Calculations on Hf6RhIn2 in P-62m, hexagonal with r²SCAN yield a CIELAB lightness L* of 76, a CIELAB a* (+ red, − green) of -1, a CIE 1976 b* coordinate of 2 and a chroma in the CIE L*a*b* colour space of 2. Calculations on MoNi4Pt3 in I4/mmm with r²SCAN yield a CIELAB lightness L* of 87, a CIELAB a* (+ red, − green) of -1, a CIE 1976 b* coordinate of 1 and a chroma in the CIE L*a*b* colour space of 1. Calculations on SrCa2MgRh in P4/mmm with r²SCAN yield a CIELAB lightness L* of 77, a CIELAB a* (+ red, − green) of 0.00, a CIE 1976 b* coordinate of 2 and a chroma in the CIE L*a*b* colour space of 2. Calculations on CaIn2Bi2 in I4/mmm, tetragonal with r2SCAN+rVV10 yield a CIELAB lightness L* of 79, a CIELAB a* (+ red, − green) of 0.00, a CIE 1976 b* coordinate of -5 and a chroma in the CIE L*a*b* colour space of 5. Calculations on BaGa2Sn2 in I4/mmm, tetragonal with r²SCAN yield a CIELAB lightness L* of 82, a CIELAB a* (+ red, − green) of 0.00, a CIE 1976 b* coordinate of -2 and a chroma in the CIE L*a*b* colour space of 2. With r²SCAN, we obtain for Cu3Au5 in Cmmm, orthorhombic a CIELAB lightness L* of 82, a CIELAB a* (+ red, − green) of 2, a CIE 1976 b* coordinate of 12 and a chroma in the CIE L*a*b* colour space of 12. With r²SCAN, we obtain for ordered ScSn0.5Ge0.5 in P21/m, monoclinic a CIELAB lightness L* of 73, a CIELAB a* (+ red, − green) of 2, a CIE 1976 b* coordinate of -1 and a chroma in the CIE L*a*b* colour space of 2. With r²SCAN, we obtain for Fe3GaC in R-3m, rhombohedral a CIELAB lightness L* of 71, a CIELAB a* (+ red, − green) of 0.00, a CIE 1976 b* coordinate of 0.00 and a chroma in the CIE L*a*b* colour space of 0.00. With r2SCAN+rVV10, we obtain for RbLuCuSe3 in Cmcm, orthorhombic a CIELAB lightness L* of 42, a CIELAB a* (+ red, − green) of 2, a CIE 1976 b* coordinate of -5 and a chroma in the CIE L*a*b* colour space of 5. With r²SCAN, we obtain for Sc3PdO in Cmcm a CIELAB lightness L* of 76, a CIELAB a* (+ red, − green) of 3, a CIE 1976 b* coordinate of 18 and a chroma in the CIE L*a*b* colour space of 19. With r²SCAN, we obtain for NiPt5Zn6 in P2/m, monoclinic a CIELAB lightness L* of 80, a CIELAB a* (+ red, − green) of 0.00, a CIE 1976 b* coordinate of 5 and a chroma in the CIE L*a*b* colour space of 5. Calculations on La2RhAu3Al4 in P-4m2, tetragonal with r²SCAN yield a CIELAB lightness L* of 77, a CIELAB a* (+ red, − green) of 0.00, a CIE 1976 b* coordinate of 0.00 and a chroma in the CIE L*a*b* colour space of 0.00. Calculations on SrPdPtGe2 in I-4m2, tetragonal with r²SCAN yield a CIELAB lightness L* of 73, a CIELAB a* (+ red, − green) of 4, a CIE 1976 b* coordinate of 13 and a chroma in the CIE L*a*b* colour space of 14. With r2SCAN+rVV10, we obtain for C8H4Cl2S8 in C2/m a CIELAB lightness L* of 39, a CIELAB a* (+ red, − green) of -1, a CIE 1976 b* coordinate of -11 and a chroma in the CIE L*a*b* colour space of 11. With r²SCAN, we obtain for U2Ru2Sn in P4/mbm, tetragonal a CIELAB lightness L* of 82, a CIELAB a* (+ red, − green) of 0.00, a CIE 1976 b* coordinate of 2 and a chroma in the CIE L*a*b* colour space of 2. Calculations on Pd13Te3 in Fd-3m, cubic with r²SCAN yield a CIELAB lightness L* of 78, a CIELAB a* (+ red, − green) of 3, a CIE 1976 b* coordinate of 8 and a chroma in the CIE L*a*b* colour space of 8.